Computed values

BaAl2Si2 (Pnma); r2SCAN meta-GGA; average volume of barium atoms by Bader partitioning 26.6 Å³; average volume of aluminum atoms by Bader partitioning 9.7 Å³; average volume of silicon atoms by Bader partitioning 35.6 Å³